Calculated properties

DFT (r2SCAN) predicts that the (100) Zn2AuPtMg2Sc2 surface in P-4m2 (top layer ScMgAuZn, then ScMgPtZn) has a vacuum work function of 3.86 eV.
DFT (r2SCAN) gives the (001) surface of Ti2NbBi in P4/mmm (ending in Bi over Ti) a vacuum work function of 4.29 eV.
r²SCAN+rVV10 gives the (011) Ba3Sb4O surface in P21/c (top layer Sb, then Sb and Sb) a vacuum work function of 3.43 eV.
DFT (r2SCAN) predicts that the (0001) surface of Mg2PtZn3 in R-3m (ending in Mg over Pt) has a vacuum work function of 4.26 eV.
DFT (r2SCAN) predicts that the (10-11) Zn17Ho2 surface in R-3m (top layer Zn, then 2 Zn) has a vacuum work function of 4.25 eV.
DFT (r2SCAN) predicts that the (110) InCu2Gd2 surface in P4/mbm (top layer Cu, then Gd2Cu2) has a vacuum work function of 4.06 eV.
DFT (r2SCAN) gives the (111) ZnCu2Zr surface in Fm-3m (top layer half a layer of Zn, then Cu) a vacuum work function of 4.69 eV.
DFT (r2SCAN) gives the (001) surface of Sc6Ni5 in Immm (ending in Sc2Ni over Ni) a vacuum work function of 3.55 eV.
DFT (r2SCAN) gives the (100) Sn2Mn3 surface in Pnma (top layer 2 Mn, then MnSn) a vacuum work function of 4.05 eV.
DFT (r2SCAN) predicts that the (0001) PuNi3-type Ir3Y surface (top layer Y, then 3 Ir) has a vacuum work function of 2.17 eV.
DFT (r2SCAN) gives the (001) surface of Zr5Sb3 in Pnma (ending in half a plane of Sb over Zr) a vacuum work function of 3.81 eV.
DFT (r2SCAN) predicts that the (111) G-phase Co16Nb6Si7 surface (top layer 3 Si, then Co) has a vacuum work function of 4.70 eV.
DFT (r2SCAN) predicts that the (0001) surface of TiPo in P63/mmc (ending in half a plane of Po over Ti) has a vacuum work function of 4.44 eV.
DFT (r2SCAN) gives the (010) Ga2Ta surface in Cmcm (top layer 2 Ga, then Ta) a vacuum work function of 4.29 eV.
DFT (r2SCAN) gives the (111) Pt2Bi2O7 surface in Fd-3m (top layer 3 O, then O) a vacuum work function of 5.94 eV.
DFT (r2SCAN) gives the (110) Pt5Co3 surface in Cmmm (top layer half a layer of CoPt, then 2 Pt) a vacuum work function of 5.05 eV.
DFT (r2SCAN) gives the (10-11) surface of Fe3Al9Si in P63/mmc (ending in Al over 2 Al) a vacuum work function of 4.38 eV.
DFT (r2SCAN) gives the (10-11) surface of Zr5C4N in R-3m (ending in half a plane of N over Zr) a vacuum work function of 3.55 eV.
DFT (r2SCAN) gives the (001) CaN2 surface in I4/mmm (top layer N, then Ca) a vacuum work function of 3.29 eV.
DFT (r2SCAN) predicts that the (100) surface of Ti4Cr3Mn5 in Amm2 (ending in 3 Mn over Ti) has a vacuum work function of 4.20 eV.
DFT (r2SCAN) predicts that the (100) Ni4GeSi3 surface in P21/m (top layer half a layer of GeSi, then 4 Ni) has a vacuum work function of 4.77 eV.
r²SCAN+rVV10 predicts that the (0001) PtBa2 surface in R-3m (top layer Ba, then Pt) has a vacuum work function of 2.62 eV.
DFT (r2SCAN) predicts that the (10-11) Ga3Y10Sb3 surface in P-62m (top layer Y, then Y and Ga) has a vacuum work function of 2.98 eV.
DFT (r2SCAN) predicts that the (001) surface of Mn5Ga2B2 in Cmce (ending in B over 2 Mn) has a vacuum work function of 4.38 eV.
DFT (r2SCAN) predicts that the (100) In11Ni6Pr5 surface in Cmmm (top layer 3 In, then In) has a vacuum work function of 4.10 eV.
DFT (r2SCAN) gives the (010) In3Ca8 surface in P-1 (top layer Ca, then Ca2In) a vacuum work function of 2.74 eV.
DFT (r2SCAN) gives the (102) Rh2RuSc3Ge3 surface in Amm2 (top layer RuGe, then Sc) a vacuum work function of 4.31 eV.
DFT (r2SCAN) gives the (110) surface of V8Ru in I4/mmm (ending in V2Ru over 3 V) a vacuum work function of 4.62 eV.
DFT (r2SCAN) gives the (0001) surface of NiIr2F9 in P321 (ending in half a plane of F over Ir, 3 F and Ni) a vacuum work function of 7.65 eV.
DFT (r2SCAN) predicts that the (110) surface of TiTaO4 in Cmmm (ending in O over Ti) has a vacuum work function of 4.57 eV.
DFT (r2SCAN) gives the (100) surface of TiVN2 in P4/mmm (ending in half a plane of VN over TiN) a vacuum work function of 4.10 eV.
DFT (r2SCAN) predicts that the (100) Ga4Pr9 surface in I4/m (top layer Pr, then PrGa) has a vacuum work function of 3.15 eV.